YCaAsS (#160)
functional: DFT (r2SCAN)
remark: doubtful
conduction-band effective mass: 0.30 m_0

AlInN2 (#156), neutral Al on the In site (AlIn), 36-atom cell, from the pure elements
functional: DFT (PBEsol)
formation enthalpy: -3.24 eV

WLiRbO4(1 0 0) surface (#82), 11.5 Å film
functional: SG4
electron affinity (EA): 1.65 eV

cubic La2O3 (Ia-3)
functional: DFT (r2SCAN)
calculated largest eigenvalue gap in the neighborhood of the Fermi level: 3.923 eV
calculated energy gap between occupied and unoccupied states: 3.923 eV
lab value: La2O3 (C-form, Ia-3): optical gap 5.6 eV (film, onset of strong absorption, UV absorption edge)

La5GeSe4 (#87), neutral vacant La site (VLa) (next to 2 Ge and 4 Se), 30-atom cell, from the pure elements
functional: DFT (PBEsol)
formation enthalpy: 3.60 eV

Ga4NAs3 (#38), neutral vacant N site (VN), 32-atom cell, from the pure elements
functional: r2SCAN+SOC
remark: doubtful: it includes the strain energy of another functional's geometry
formation enthalpy: 1.37 eV

Cd2Pb3S5 (#12)
functional: DFT (r2SCAN)
V/N: 24.2 A^3/atom

B6C (#166)
functional: mBEEF
N(E) within ~0.4 eV of EF: 0.147 states/eV per atom

CoMnCrSi (#216)
functional: DFT (r2SCAN)
remark: doubtful: the cell may not be fully relaxed
lattice constant a: 5.721 Å

Cu2GeSeTe2(1 0 0) surface (#44), 6.4 Å film
functional: vdW-DF-C09
remark: doubtful
N(E) within ~0.2 eV of EF: 0.280 states/eV per atom

hexagonal BaTiO3 (P63/mmc), Zr substituting for Ti (site 1 of 2), 1 in 6
functional: r2SCAN+D3(BJ)
substitution energy: -0.90 eV

SrAuBi (F-43m), (110) surface, 5.0 Å film
functional: hybrid DFT (HSE06)
E_vac − E_VBM: 2.98 eV

Ga2AsSb (Pmn21), Ge substituting for Ga (site 3 of 4), 1 in 16
functional: DFT (PBEsol)
remark: doubtful
substitution energy: 1.01 eV

Sc2MgSe(11-20) surface (#166), 3.6 Å film
functional: DFT (r2SCAN)
surface energy γ: 1.03 J m⁻²

AgCs2Cl7(0 1 0) surface (#139), 15.1 Å film
functional: PBEsol+D3(BJ)
electron affinity (EA): 5.95 eV

PtPdBa2S12 (#2)
functional: DFT (PBEsol)
orientationally averaged effective hole mass (harmonic average): 0.854 m_0
BaPtS6–BaPdS6 mixing energy (P-1 endmembers as reference): 0.350 meV/atom

Pt3Mo (#139), neutral vacant Pt site (VPt) (site 1 of 2), 36-atom cell, Pt-rich
functional: DFT (PBEsol)
formation enthalpy: 1.66 eV

germanium monoxide (#31), ultrathin sheet, 2 layers
functional: TASK
E_vac − E_VBM: 5.50 eV

Ga6PNAs3Sb (#6)
functional: HSE12s
remark: doubtful: it includes the strain energy of another functional's geometry
Ga6P2As3Sb–Ga6N2As3Sb mixing energy (Pmm2 endmembers as reference): 16.38 meV/atom

CeTeF (P4/nmm)
functional: MS-B86bl
V/N: 23.0 A^3/atom

Zr2Sn (Pnma)
functional: MACE-MPA-0 (machine-learned potential)
remark: without LO-TO splitting
maximum zone-center phonon frequency (no LO-TO splitting): 170 cm⁻¹

Li2MgI4 (Cmmm), neutral Li vacancy, 42-atom cell
functional: DFT (r2SCAN)
average outward displacement of the defect's nearest neighbors: 0.055 Å
largest atomic shift in the host crystal: 0.097 Å

CrGa2Sb2 (Ibam), (010) surface, 17.5 Å film
functional: optB86b-vdW
N(E) within ~0.2 eV of EF: 0.183 states/eV per atom
spin polarization ratio near the Fermi energy: 24.26 %
max. atomic spin moment ms: 2.007 μ_B

ScTe3, neutral vacant Sc site (VSc) in a sheet, 32-atom cell
functional: mBEEF
remark: doubtful
N(E) within ~0.4 eV of EF: 0.405 states/eV per atom